DFT results

Task: estimate the HSE06 result for B on C's site next to interstitial H in 3C-SiC (F-43m) (3C polytype, charge +1, spin 1/2, about C2v symmetry, nucleus: Si with 3 C at 1.87 to 1.88 Å and 1 B at 2.01 Å, 2.01 Å from the atom with the most spin, mean of 2 alike) (remark: probably depends on the cell's size; the isotropic part lacks core polarization).
Answer: isotropic ²⁹Si hyperfine coupling a 9.43 MHz and axial ²⁹Si hyperfine coupling b (A∥ = a + 2b) -11.6 MHz

Task: estimate the DD-PBE0 on HSE06 geometries result for interstitial Cu in Si (charge 0, spin 1/2, about Td symmetry, nucleus: Si with 4 Si at 2.36 to 2.39 Å and 1 Cu at 2.42 Å, 2.42 Å from the atom with the most spin, mean of 4 alike) (remark: probably depends on the cell's size; the isotropic part lacks core polarization).
Answer: isotropic ²⁹Si hyperfine coupling a -29.1 MHz and axial ²⁹Si hyperfine coupling b (A∥ = a + 2b) 0.26 MHz

Task: estimate the r2SCAN on HSE06 geometries result for B on Si's site next to a vacancy of O in HfSiO4 (I41/amd) (charge 0, spin 1/2, about Cs symmetry, nucleus: Si with 4 O at 1.62 to 1.64 Å, 2.95 Å from the atom with the most spin) (remark: the isotropic part lacks core polarization).
Answer: isotropic ²⁹Si hyperfine coupling a -34.8 MHz and axial ²⁹Si hyperfine coupling b (A∥ = a + 2b) -0.89 MHz

Q: What does DD-PBE0 on HSE06 geometries give for a substitutional Pd impurity at the Si site in β-Si3N4 (charge 0, spin 1, about C1 symmetry, nucleus: Si with 4 N at 1.69 to 1.74 Å, 3.1 Å from the atom with the most spin) (remark: the ground state is unsure; the isotropic part lacks core polarization)?
A: The isotropic ²⁹Si hyperfine coupling a is -3.21 MHz and the axial ²⁹Si hyperfine coupling b (A∥ = a + 2b) is -0.79 MHz.

Q: What does PBEsol on HSE06 geometries give for a substitutional Si impurity at the Al site neighboring a substitutional Zn impurity at the Al site in α-Al2O3 (charge +1, spin 1/2, about C1 symmetry, nucleus: Si with 6 O at 1.73 to 1.88 Å, part of the defect, 3.23 Å from the atom with the most spin) (remark: the isotropic part lacks core polarization)?
A: The isotropic ²⁹Si hyperfine coupling a is 0.91 MHz and the axial ²⁹Si hyperfine coupling b (A∥ = a + 2b) is -0.16 MHz.

Task: estimate the PBEsol on HSE06 geometries result for a substitutional C impurity at the O site neighboring interstitial Cu in α-quartz SiO2 (charge +2, spin 1/2, about C1 symmetry, nucleus: Si with 3 O at 1.57 to 1.68 Å and 1 C at 1.84 Å, 1.84 Å from the atom with the most spin) (remark: may be spin-contaminated; the isotropic part lacks core polarization).
Answer: isotropic ²⁹Si hyperfine coupling a 21.7 MHz and axial ²⁹Si hyperfine coupling b (A∥ = a + 2b) -1.59 MHz

Task: estimate the HSE06 result for a substitutional Ni impurity at the Si site in zinc blende SiGe (an ordered alloy, charge +1, spin 1/2, about C3v symmetry, nucleus: Si with 4 Ge at 2.40 to 2.41 Å, 3.91 Å from the atom with the most spin, mean of 3 alike) (remark: sensitive to the k-mesh; rough, as it's sensitive to the k-mesh; the isotropic part lacks core polarization).
Answer: isotropic ²⁹Si hyperfine coupling a -7.96 MHz and axial ²⁹Si hyperfine coupling b (A∥ = a + 2b) -2.17 MHz

Q: What does r2SCAN on HSE06 geometries give for a substitutional Si impurity at the Y site neighboring a substitutional Zr impurity at the Y site in cubic Y2O3 (Ia-3) (charge +1, spin 1/2, on the Y site with 6 O at a mean 2.28 Å and the Y site with 6 O at a mean 2.28 Å, about C1 symmetry, nucleus: Si with 4 O at 1.66 to 1.69 Å, part of the defect, 3.84 Å from the atom with the most spin) (remark: this charge is never the stable one; the isotropic part lacks core polarization)?
A: The isotropic ²⁹Si hyperfine coupling a is -23.5 MHz and the axial ²⁹Si hyperfine coupling b (A∥ = a + 2b) is -0.91 MHz.